* amorphous In-Ga oxide (In:Ga = 1:5), O atom (bonded to 1 In and 2 Ga; 2.96 Å from the defect) at interstitial H (charge -1; as H on metal; nearest metals Ga at 1.6 Å, Ga at 2.1 Å, In at 2.9 Å, Ga at 3.0 Å and Ga at 3.0 Å): HSE06 on r2SCAN geometries (remark: such values missed their lab check; a learned potential made the glass; usually not the lowest form at this charge) ¹⁷O C_Q 4.10 MHz
* amorphous oxide of Ga and Zn in the atomic ratio 1:5, O atom (bonded to 1 Ga and 2 Zn at 1.81 to 1.99 Å), sample 6, generated by quenching, no defect introduced: HSE06 on r2SCAN geometries (remark: such values missed their lab check; a learned potential made the glass) ¹⁷O C_Q 5.46 MHz
* amorphous oxide of In and Ga in the atomic ratio 3:1, O atom (bonded to 3 In and 1 Ga; 3.71 Å from the defect) at interstitial H (charge -1; as a hydroxyl; nearest metals In at 2.5 Å, In at 2.5 Å, In at 2.6 Å, In at 2.8 Å and In at 3.2 Å): LAK on r2SCAN geometries (remark: such values missed their lab check; a learned potential made the glass; metals trap two of the electrons, and in HSE06 such forms are almost never as stable as charge +1; includes a lasting rearrangement of the glass) ¹⁷O C_Q 3.41 MHz
* amorphous In-Ga-Zn oxide (In:Ga:Zn = 1:1:4), O atom (bonded to 1 In and 2 Ga at 1.83 to 2.18 Å), defect-free, quenched sample 6: DFT-r2SCAN (remark: such values missed their lab check; a learned potential made the glass) ¹⁷O C_Q 4.27 MHz, EFG asymmetry parameter η 0.31
* amorphous indium gallium zinc oxide with an atomic ratio of In:Ga:Zn = 1:3:6, O atom (bonded to 1 In and 3 Zn; 3.50 Å from the defect) at an O vacancy (charge +2; the missing O was bonded to 1 Ga and 3 Zn; nearest metals Zn at 2.0 Å, Zn at 2.1 Å, Zn at 2.1 Å, Ga at 2.5 Å and Zn at 3.2 Å): DFT-r2SCAN (remark: such values missed their lab check; a learned potential made the glass) ¹⁷O C_Q 1.59 MHz, EFG asymmetry parameter η 0.44
* glassy In2O3, O atom (bonded to 4 In at 2.13 to 2.30 Å), sample 6, generated by quenching, no defect introduced: HSE06 on r2SCAN geometries (remark: such values missed their lab check; a learned potential made the glass) ¹⁷O C_Q 2.91 MHz
* amorphous oxide of Ga and Zn in the atomic ratio 1:1, O atom (bonded to 1 Ga and 2 Zn; 3.03 Å from the defect) at interstitial H (charge -1; as H on metal; nearest metals Zn at 1.6 Å, Zn at 1.8 Å, Ga at 3.1 Å, Ga at 3.2 Å and Zn at 3.3 Å): HSE06 on r2SCAN geometries (remark: such values missed their lab check; a learned potential made the glass; usually not the lowest form at this charge) ¹⁷O C_Q 5.59 MHz
* amorphous oxide of In and Ga in the atomic ratio 1:1, O atom (bonded to 3 In; 2.99 Å from the defect) at an O vacancy (charge +2; the missing O was bonded to 2 In and 2 Ga; nearest metals Ga at 2.0 Å, Ga at 2.1 Å, In at 2.4 Å, In at 2.5 Å and Ga at 3.2 Å): LAK on r2SCAN geometries (remark: such values missed their lab check; a learned potential made the glass) ¹⁷O C_Q 3.98 MHz
* amorphous indium gallium zinc oxide with an atomic ratio of In:Ga:Zn = 1:4:1, O atom (bonded to 2 In and 1 Ga; 2.89 Å from the defect) at an O vacancy (charge 0; the missing O was bonded to 3 Ga; nearest metals Ga at 1.4 Å, Ga at 1.7 Å, Ga at 2.4 Å, Ga at 3.5 Å and In at 3.6 Å): LAK on r2SCAN geometries (remark: such values missed their lab check; a learned potential made the glass) ¹⁷O C_Q 5.24 MHz
* glassy Ga2O3, O atom (bonded to 3 Ga; 2.39 Å from the defect) at an O vacancy (charge +2; the missing O was bonded to 3 Ga; nearest metals Ga at 1.9 Å, Ga at 2.2 Å, Ga at 2.9 Å, Ga at 3.0 Å and Ga at 3.2 Å): HSE06 on r2SCAN geometries (remark: such values missed their lab check; a learned potential made the glass; includes a lasting rearrangement of the glass) ¹⁷O C_Q 6.90 MHz
* amorphous Ga-Zn oxide (Ga:Zn = 2:1), O atom (of a hydroxyl; neighbours Ga at 1.87 Å (which has 4 O), Zn at 2.06 Å (4 O), Ga at 2.32 Å (6 O); H at 0.979 Å; 0.98 Å from the defect) at an O vacancy holding two H (charge +2; as one H on metal and a hydroxyl; the missing O was bonded to 2 Ga and 1 Zn; nearest metals Ga at 1.7 Å, Zn at 2.0 Å, Ga at 2.5 Å, Zn at 2.9 Å and Ga at 3.1 Å): DFT-r2SCAN (remark: such values missed their lab check; a learned potential made the glass; includes a lasting rearrangement of the glass) ¹⁷O C_Q -5.71 MHz, EFG asymmetry parameter η 0.39
* amorphous oxide of Ga and Zn in the atomic ratio 1:2, O atom (bonded to 4 Zn at 1.95 to 2.00 Å), sample 6, generated by quenching, no defect introduced: HSE06 on r2SCAN geometries (remark: such values missed their lab check; a learned potential made the glass) ¹⁷O C_Q -0.91 MHz